crystal	space group	method	average linear CTE at 100 K [ppm/°C]	average linear CTE at 200 K [ppm/°C]	average linear CTE at 300 K [ppm/°C]	average linear CTE at 400 K [ppm/°C]	average linear CTE at 500 K [ppm/°C]	average linear CTE at 700 K [ppm/°C]	experimental value
B3Cr5	I4/mcm, No. 140	DFT (r2SCAN)	1.8	4.6	6.0	6.8	7.2	7.7	linear thermal expansion coefficient 13.7 10⁻⁶/K (B3Cr5 type)